Within optB88-vdW, HfTi₂InC in #123 is found to have a calculated band gap of 0.00 eV.
NiCuIn in #216 was studied in GGA-PBEsol, where its calculated band gap equals 0.00 eV.
Within BEEF-vdW, In₂Al₂N₃P in #8 (+1.5% [001] uniaxial strain) (remark: without LO-TO splitting) is found to have a highest zone-center phonon frequency of 654 cm-1.
BaSrZn₂SiSn in #156 was studied in GGA-PBEsol, where its density of states within about 0.2 eV of the Fermi level equals 0.278 states/eV per atom, its resistivity times mean free path, ρλ (mean over directions) equals 46.57 10⁻¹⁶ Ω m² and its resistivity times mean free path, ρλ (in the basal plane) equals 33.80 10⁻¹⁶ Ω m².